Within DFT-PBEsol, the band of the antisymmetric Mo-Cl stretch of Cl bonded to Mo (the lower in wavenumber of 2 such; one mode per cell) at the reacting site before the step O-MoCl4* + AlEt3 → O-MoEtCl3* + AlEt2Cl (earlier: MoCl5 binds at O-H and loses Cl as HCl) on (101) surface of α-cristobalite SiO2 with 4.9 Q³ silanols/nm² (1.6 nm² per periodic cell) is found to have an average length of the bonds undergoing the stretching vibration of 2.277 Å.

Within DFT-PBEsol, the band of the Si-N stretch of NH2 bonded to Hf and Si (3 modes per cell) at the reacting site after the step N-H* + HfI4 → N-HfI3* + HI on β-Si3N4(0001) with NH2 and NH coverages of 6.0 and 6.0 nm⁻² (1.5 nm² per periodic cell) (remark: the product may have lower forms) is found to have an average length of the bonds undergoing the stretching vibration of 1.762 Å.